DFT results

According to B3LYP-D4/C-PCM with no outer waters, aqueous [Fe(OH)(H2O)5]⁺ (octahedral, quintet) has a bond distance d(O–H) for the H with the most positive atomic charge of 0.971 Å, a vibrational ZPE of 345.4 kJ mol⁻¹ and a CN of Fe of 6.
At the r2SCAN+rVV10//rev-vdW-DF2 level, the reaction Co(EtCp)* + H* → Co* + EtCpH* on Al/Co-terminated CoAl(110) (EtCpH: 1-ethylcyclopentadiene) (remark: the same calculation in rev-vdW-DF2 missed its lab check; the energy of spin polarization is rev-vdW-DF2's; may be too high, as its change with spin is borrowed; the saddle is only one stage's, and another may be higher; DFT didn't follow the whole path; the slab's lower magnetic state isn't used) shows an activation energy relative to the separately adsorbed reactants of 2.18 eV.
According to HSE06 ΔSCF on r2SCAN+rVV10 geometries, a surface Mg atom (bonded to 5 O, and to Cl of the adsorbate; 0.1 Å above the adsorbate-free surface's top heavy atom) beside intact adsorbed MoO2Cl2 on bare MgO(100) surface (surface concentration Γ = 0.71 nm⁻²) (remark: its lab check passed, but had no case like this; a bond of the surface opens) has a Mg 2p3/2 chemical shift referenced to the substrate's own Mg 2p3/2 line of 0.74 eV.
At the harmonic transition-state theory on RPBE//rev-vdW-DF2 level, the reaction SiClI3* → SiI3* + Cl* on Co/Si-terminated CoSi(100) (remark: an adsorbate has partly split) shows a log10(k<sub>1</sub>/s⁻¹), forward step, T = 200 °C of 2.0, a log10(k<sub>1</sub>/s⁻¹), forward step, T = 300 °C of 3.9 and a log10(k<sub>1</sub>/s⁻¹), forward step, T = 400 °C of 5.2.
At the r2SCAN ΔSCF on r2SCAN+rVV10 geometries level, a C atom (in C2H7HfO3Zn; bonded to 3 H and C) of the adsorbed product of the step Hf-O-H* + ZnEt2 → Hf-O-ZnEt* + C2H6 (earlier: HfCl4 binds at O-H and loses Cl as HCl, then H2O replaces the grafted group's Cl with OH, releasing HCl (three times)) on α-cristobalite SiO2(101) with 4.9 single silanols per nm² (coverage 0.61 per nm²) (remark: not checked against measurements; the product may have lower forms) shows a core-level C 1s binding-energy shift (relative to C bonded to 3 H and C in gaseous ZnEt2) of -0.30 eV, an initial-state part of the C 1s shift (relative to C bonded to 3 H and C in gaseous ZnEt2) of 0.45 eV and a final-state (screening) part of the C 1s shift (relative to C bonded to 3 H and C in gaseous ZnEt2) of -0.75 eV.
At the ωB97X-D3(BJ) level, the transition state of the gas-phase oxygen transfer Ru(C2H5)Cp(CO) + N2O → RuO(C2H5)Cp(CO) + N2 (on the triplet potential energy surface, elementary step 1 of 2) shows a magnitude of the imaginary vibrational frequency of 921 cm⁻¹, a sum of Hirshfeld charges on the atoms of the first reactant of 0.13 e and an excess of spin-up over spin-down electrons on the first reactant's atoms of 1.59.
At the r2SCAN meta-GGA level, a hafnium substitutional on silicon (Hf<sub>Si</sub>) in α-Si<sub>3</sub>N<sub>4</sub> [P31c, #159] (substitutional on Wyckoff letter c (multiplicity 6), nitrogen coordination number 4, mean neighbour distance 1.74 Å) shows a nearest-neighbour Hf–N distance, charge state 0 of 1.98 Å, an off-center displacement of Hf (charge state 0) of 0.14 Å, a nearest-neighbour Hf–N distance, charge state -1 of 1.98 Å, an off-center displacement of Hf (charge state -1) of 0.29 Å, a nearest-neighbour Hf–N distance, charge state -2 of 2.03 Å and an off-center displacement of Hf (charge state -2) of 0.25 Å.
At the r2SCAN + SOC + Boltzmann transport with a constant relaxation time level, cubic CaAuBi [F-43m, #216] (crystal structure from r2SCAN) (remark: the same calculation in r2SCAN missed its lab check on Hall coefficients for a constant mean free path; without dispersion, so weakly bound layers or chains may lie too far apart) shows an ordinary Hall coefficient R<sub>0</sub> in the weak-field limit at 295 K (negative for electron-like carriers) of -77.8 ×10⁻¹⁰ m³/C.